Calculated properties

r2SCAN predicts that cubic AlNbO$_{4}$ (F$\bar{4}$3m) has a mean electron mass of 2.38 electron masses. LDA gives Cu2ZnI4 (P-42m) (remark: doubtful) a mean electron mass of 0.22 electron masses. r2SCAN predicts that tetragonal ordered In$_{0.5}$Ga$_{0.125}$Al$_{0.375}$As (I$\bar{4}$m2) has a mean electron mass of 0.07 electron masses. PBEsol predicts that monoclinic ordered AgAlS$_{0.5}$Se$_{1.5}$ (C2) has a mean electron mass of 0.15 electron masses. r²SCAN+D3(BJ)-ATM predicts that monoclinic NaAgGa$_{2}$S$_{2}$Te$_{2}$ (C2) has a mean electron mass of 0.18 electron masses. PBEsol predicts that rhombohedral CsK$_{2}$InCl$_{6}$ (R3) has a mean electron mass of 0.75 electron masses. PBEsol gives tetragonal ordered Sn$_{0.5}$Si$_{0.5}$S$_{2}$ (I$\bar{4}$) a mean electron mass of 0.40 electron masses. LDA predicts that cubic Ca$_{3}$ZnO$_{4}$ (Pm$\bar{3}$m) has a mean electron mass of 0.21 electron masses. TM predicts that Ti2Sn2PtS10 (P-3m1) has a mean electron mass of 1.03 electron masses. rVV10 gives GaAlSe3 (Cmc21) a mean electron mass of 0.12 electron masses. r2SCAN gives BaSr2As2 (P-3m1) a mean electron mass of 0.67 electron masses. MS2 predicts that AuSnAs (R3m) has a mean electron mass of 0.20 electron masses. rVV10 gives triclinic Cu$_{2}$TeI$_{3}$Br$_{3}$ (P1) a mean electron mass of 0.40 electron masses. MS-PBEl predicts that orthorhombic InAsO$_{4}$ (Cmcm) has a mean electron mass of 0.29 electron masses. LDA gives monoclinic Cd$_{2}$Mg$_{4}$SOTe$_{4}$ (C2) a mean electron mass of 0.13 electron masses. AM05 predicts that trigonal Cs$_{3}$AgMoWO$_{8}$ (P3m1) has a mean electron mass of 3.51 electron masses. r2SCAN predicts that monoclinic Cd$_{2}$HgSe$_{2}$Te (Cm) has a mean electron mass of 0.05 electron masses. PBEsol predicts that tetragonal RbAgCdTe$_{2}$ (I$\bar{4}$m2) has a mean electron mass of 0.13 electron masses. r2SCAN gives triclinic AlPS$_{2}$Te$_{2}$ (P1) a mean electron mass of 0.75 electron masses. r²SCAN+rVV10 gives trigonal BeZn$_{7}$S$_{5}$Se$_{3}$ (P3m1) a mean electron mass of 0.19 electron masses. r2SCAN predicts that monoclinic ordered Sr$_{0.5}$Ca$_{0.5}$Mg$_{2}$PAs (Cm) (remark: doubtful) has a mean electron mass of 0.40 electron masses. LDA gives monoclinic Au$_{3}$AlGa$_{2}$O$_{6}$ (C2/m) (remark: doubtful: the gap is so narrow that the bands may be inverted) a mean electron mass of 0.45 electron masses. HLE17 gives rhombohedral Ca$_{3}$GeN$_{3}$ (R$\bar{3}$) a mean electron mass of 0.83 electron masses. r2SCAN gives orthorhombic Ga$_{2}$AlSb$_{2}$As (Imm2) (remark: doubtful) a mean electron mass of 0.21 electron masses. EV93 predicts that orthorhombic Cs$_{2}$Ag$_{2}$HfS$_{4}$ (C222) has a mean electron mass of 0.42 electron masses. LDA gives Li2CdGeS2Se2 (C2) a mean electron mass of 0.20 electron masses. r2SCAN predicts that Sr3S2Se (P-3m1) has a mean electron mass of 0.41 electron masses. LDA gives monoclinic CuAl$_{2}$Se$_{3}$I (Cm) a mean electron mass of 0.16 electron masses. r2SCAN predicts that monoclinic ordered PbZnSe$_{1.5}$Te$_{0.5}$ (Pm) has a mean electron mass of 0.25 electron masses. TASK predicts that tetragonal MnInGaTe$_{4}$ (I$\bar{4}$) (remark: not the ground state) has a mean electron mass of 0.59 electron masses. rSCAN predicts that orthorhombic K$_{2}$Pt$_{3}$Se$_{4}$ (Fmmm) has a mean electron mass of 0.58 electron masses. PBEsol predicts that Cs2Rb2AuI3 (Cmmm) has a mean electron mass of 0.76 electron masses.